Simulation summary

Task: estimate the r²SCAN+U result for Cs3Rb3NiF8 (R-3m).
Answer: mean atomic volume 24 A^3/atom

Q: What does HSE06 give for Rb3BiO3 (P2_13)?
A: The computed band gap Eg is 4.3 eV.

Q: What does r²SCAN+rVV10 give for C17H14Cl2O3 (P-1)?
A: The mean atomic volume is 10 A^3/atom.

Q: What does r²SCAN give for ordered Mn3Ge0.5Si0.5 (P4/mmm) (remark: metallic, and in good metals electrons carry most of the heat)?
A: The bulk-to-shear modulus ratio is 1.50, the longitudinal sound velocity vL is 6.05 km s⁻¹, the transverse speed of sound is 3.60 km s⁻¹, the mean acoustic wave velocity is 3.98 km s⁻¹, the ΘD is 512 K and the κph,min is 1.4 W m-1 K-1.